Computed values

Compound  Case  Theory  Remark  Change in the ferromagnetic slab's spin moment on coating [μB per molecule]
clean cobalt (0001) surface  ordered monolayer of the alkyne C6H10 (R-C≡CH → RCC* + ½ H2, R = butyl), grafting density 5.44 molecules/nm², 2 per simulation cell  r²SCAN+rVV10 on rev-vdW-DF2 geometries  not checked against measurements; uncertain by about 0.2 μB  -0.5